{"compound": "AlScSe3", "space_group": "Ama2, no. 40", "method": "r²SCAN+rVV10", "calculated bandgap [eV]": 1.8}
{"compound": "calcite-type GaBO3", "space_group": "R-3c", "method": "DFT-HSE06", "calculated bandgap [eV]": 6.3}
{"compound": "Fe4KSi3O12", "space_group": "P1, no. 1", "method": "r²SCAN+U", "calculated bandgap [eV]": 1.3}
{"compound": "Y2CaTe4", "space_group": "P2/m, no. 10", "method": "DFT-HSE06", "calculated bandgap [eV]": 1.3}